Computed values

a 6-atom W cluster on monolayer MoSe2, lowest flat-lying form; r²SCAN+rVV10; minimum W–W distance within the cluster: 2.25 Å; d_min(Se_surf): 2.49 Å; cluster charge by Bader (QTAIM) partitioning: 1.23 e; Σm_Hirshfeld over the cluster atoms (spin only): 0.4 Bohr magnetons; cluster–support adhesion energy, E_adh (gas-phase cluster fixed in the adsorbed geometry as reference, positive for binding): 5.36 eV
a 5-atom W cluster on a free monolayer of MoS2, with one top S in 16 missing, lowest flat-lying form; r²SCAN+rVV10 (remark: the flat form isn't level); minimum W–W distance within the cluster: 2.27 Å; d_min(S_surf): 2.27 Å; cluster charge by Bader (QTAIM) partitioning: 1.78 e; Σm_Hirshfeld over the cluster atoms (spin only): 0.2 Bohr magnetons; cluster–support adhesion energy, E_adh (gas-phase cluster fixed in the adsorbed geometry as reference, positive for binding): 8.87 eV
2-atom W nucleus on a Cu(111) substrate, minimum-energy surface-parallel geometry; r²SCAN+rVV10; minimum W–W distance within the cluster: 2.17 Å; d_min(Cu_surf): 2.49 Å; cluster charge by Bader (QTAIM) partitioning: 0.43 e; Σm_Hirshfeld over the cluster atoms (spin only): 0.0 Bohr magnetons; cluster–support adhesion energy, E_adh (gas-phase cluster fixed in the adsorbed geometry as reference, positive for binding): 5.47 eV
W_3/RuO₂(110) (clean surface), lowest-energy configuration found, surface reaction allowed; GGA-PBEsol (remark: it reacts with the surface, and a lower structure may well be missing; the slab's magnetism may be an artefact); minimum W–W distance within the cluster: 2.77 Å; d_min(O_surf): 1.80 Å; cluster charge by Bader (QTAIM) partitioning: 5.88 e; Σm_Hirshfeld over the cluster atoms (spin only): 0.0 Bohr magnetons; cluster–support adhesion energy, E_adh (gas-phase cluster fixed in the adsorbed geometry as reference, positive for binding): 23.55 eV
homoepitaxial W cluster of 5 atoms on W(110), minimum-energy surface-parallel geometry; r²SCAN+rVV10; minimum W–W distance within the cluster: 2.53 Å; d_min(W_surf): 2.47 Å; cluster charge by Bader (QTAIM) partitioning: -0.66 e; Σm_Hirshfeld over the cluster atoms (spin only): 0.0 Bohr magnetons; cluster–support adhesion energy, E_adh (gas-phase cluster fixed in the adsorbed geometry as reference, positive for binding): 23.80 eV
tungsten cluster (n = 4) on a bare alpha-phase MoO₃(010) substrate, minimum-energy surface-parallel geometry; r²SCAN+rVV10 (remark: the flat form isn't level); minimum W–W distance within the cluster: 2.39 Å; d_min(O_surf): 1.80 Å; cluster charge by Bader (QTAIM) partitioning: 5.90 e; Σm_Hirshfeld over the cluster atoms (spin only): 1.0 Bohr magnetons; cluster–support adhesion energy, E_adh (gas-phase cluster fixed in the adsorbed geometry as reference, positive for binding): 18.94 eV
W_n cluster (n = 4) adsorbed on a 1T-phase PtSe₂ monolayer, minimum-energy piled-up or vertical arrangement; r²SCAN+rVV10; minimum W–W distance within the cluster: 2.25 Å; d_min(Se_surf): 2.42 Å; cluster charge by Bader (QTAIM) partitioning: 1.49 e; Σm_Hirshfeld over the cluster atoms (spin only): 0.0 Bohr magnetons; cluster–support adhesion energy, E_adh (gas-phase cluster fixed in the adsorbed geometry as reference, positive for binding): 6.35 eV
W_5/TaC(100) (clean surface), minimum-energy surface-parallel geometry; r²SCAN+rVV10; minimum W–W distance within the cluster: 2.45 Å; d_min(C_surf): 1.97 Å; cluster charge by Bader (QTAIM) partitioning: 0.61 e; Σm_Hirshfeld over the cluster atoms (spin only): 1.6 Bohr magnetons; cluster–support adhesion energy, E_adh (gas-phase cluster fixed in the adsorbed geometry as reference, positive for binding): 17.88 eV
a 4-atom W cluster on monolayer WSe2, lowest heaped or upright form; r²SCAN+rVV10; minimum W–W distance within the cluster: 2.28 Å; d_min(Se_surf): 2.43 Å; cluster charge by Bader (QTAIM) partitioning: 1.11 e; Σm_Hirshfeld over the cluster atoms (spin only): 0.0 Bohr magnetons; cluster–support adhesion energy, E_adh (gas-phase cluster fixed in the adsorbed geometry as reference, positive for binding): 3.96 eV
a 2-atom W cluster on monolayer 1T-HfS2, lowest flat-lying form; r²SCAN+rVV10; minimum W–W distance within the cluster: 2.30 Å; d_min(S_surf): 2.30 Å; cluster charge by Bader (QTAIM) partitioning: 1.20 e; Σm_Hirshfeld over the cluster atoms (spin only): 0.0 Bohr magnetons; cluster–support adhesion energy, E_adh (gas-phase cluster fixed in the adsorbed geometry as reference, positive for binding): 4.42 eV
a 5-atom W cluster on θ-TaN(0001), with a full layer of NH in the places of the next N, lowest heaped or upright form; GGA-PBEsol (remark: an idealized termination); minimum W–W distance within the cluster: 2.25 Å; d_min(N_surf): 2.09 Å; cluster charge by Bader (QTAIM) partitioning: 2.17 e; Σm_Hirshfeld over the cluster atoms (spin only): 0.0 Bohr magnetons; cluster–support adhesion energy, E_adh (gas-phase cluster fixed in the adsorbed geometry as reference, positive for binding): 7.63 eV
4-atom W nucleus on an Al(111) substrate, minimum-energy surface-parallel geometry; r²SCAN+rVV10; minimum W–W distance within the cluster: 2.40 Å; d_min(Al_surf): 2.54 Å; Σm_Hirshfeld over the cluster atoms (spin only): 1.5 Bohr magnetons; cluster–support adhesion energy, E_adh (gas-phase cluster fixed in the adsorbed geometry as reference, positive for binding): 10.12 eV
cluster of 2 tungsten atoms on the (0001) face of α-Al₂O₃ fluorinated with 15.3 bridging fluorine atoms per square nanometer, minimum-energy surface-parallel geometry; r²SCAN+rVV10 (remark: the flat form isn't level); minimum W–W distance within the cluster: 2.10 Å; d_min(F_surf): 2.82 Å; cluster charge by Bader (QTAIM) partitioning: 0.07 e; Σm_Hirshfeld over the cluster atoms (spin only): 0.0 Bohr magnetons; cluster–support adhesion energy, E_adh (gas-phase cluster fixed in the adsorbed geometry as reference, positive for binding): 0.30 eV